Computed values

1. IrY4Te2S (space group No. 10): r²SCAN+rVV10 bulk modulus 72 GPa